crystal & functional & remark & result \\
\hline
the reaction BHF* → BH* + F* on Mo(110) & rev-vdW-DF2 & - & d$_{TS}$(B-F), breaking bond 1.89 angstrom; absolute value of the transition-state imaginary frequency, frozen slab 292 cm^-1; net adsorbate charge at the transition state from Bader analysis -0.93 e; ZPE correction to the forward barrier -0.04 eV \\
the reaction BF* → B* + F* on Ir(211) & rev-vdW-DF2 & the barrier may be too low, as DFT didn't follow the whole path & d$_{TS}$(B-F), breaking bond 2.38 angstrom; absolute value of the transition-state imaginary frequency, frozen slab 99 cm^-1; net adsorbate charge at the transition state from Bader analysis -0.27 e; ZPE correction to the forward barrier -0.03 eV \\
the reaction BF* + H* → HF* + B* on Ru(0001) & rev-vdW-DF2 & - & d$_{TS}$(B-F), breaking bond 1.65 angstrom; TS F···H distance (bond formation) 1.06 angstrom; absolute value of the transition-state imaginary frequency, frozen slab 655 cm^-1; net adsorbate charge at the transition state from Bader analysis 0.15 e; ZPE correction to the forward barrier -0.04 eV \\